HSE06 gives a Ga vacancy neighboring F at an interstitial site in GaN (charge -1, spin 1/2, about C1 symmetry, nucleus: Ga with 4 N at 1.94 to 1.95 Å, 4.69 Å from the atom with the most spin) a quadrupole coupling eQVzz/h of ⁶⁹Ga of 2.45 MHz, a field-gradient asymmetry η of 0.51, a net spin on the atom (in its Voronoi cell) of 0.003 electrons, a net s spin on the atom (in its PAW sphere) of 0.001 electrons, a net p spin on the atom (in its PAW sphere) of 0.003 electrons and a net d spin on the atom (in its PAW sphere) of 0.001 electrons.

PBEsol on HSE06 geometries predicts that N on O's site next to interstitial H in beta-Ga2O3 (C2/m) (charge +1, spin 1/2, on the O site with 3 Ga at a mean 1.87 Å, about C1 symmetry, nucleus: Ga with 3 O at 1.80 to 1.94 Å and 1 N at 1.87 Å, 1.87 Å from the atom with the most spin) (remark: this charge is never the stable one) has a quadrupole coupling eQVzz/h of ⁶⁹Ga of 41.8 MHz and a net spin on the atom (in its Voronoi cell) of 0.001 electrons.